First-principles data

We ran binary-encounter-Bethe (BEB) theory on Hartree-Fock orbitals with an ωB97M-V threshold on gaseous NSi2H6 (name: disilylaminyl radical) (remark: not checked against measurements) and found that its total electron impact ionisation cross-section at 70 eV is 9.72 Å², its total electron impact ionisation cross-section at 100 eV is 9.25 Å², its total electron impact ionisation cross-section at 200 eV is 7.07 Å², its total electron impact ionisation cross-section at 500 eV is 4.02 Å² and its total electron impact ionisation cross-section at 1000 eV is 2.40 Å².
When the reaction Ru(C2H5)Cp(CO)2* → RuCp(CO)2* + C2H5* on Ru(0001) precovered with 3.8 NH per nm² (1.59 nm² of surface per periodic cell) is calculated with RPBE//rev-vdW-DF2, the ETS − E(gas-phase reactant) is 1.06 eV and the difference in gas-referenced transition-state energy between the covered and clean surfaces (covered − clean) is 0.76 eV.
We ran ωB97M-V//ωB97X-D3(BJ) on the Pd + PF3⁻ dissociation channel of gaseous Pd(PF3)⁻ (remark: not checked against measurements; unsure, as CCSD(T) disagrees) and found that its ΔE of dissociation at 0 K is 2.58 eV.
When the reaction Si(CH3)3* → Si(CH3)2* + CH3* on Mo(110) is calculated with r2SCAN+rVV10//rev-vdW-DF2 (remark: not checked against measurements), the surface reaction energy ΔE, each adsorbate in its own cell is -0.43 eV.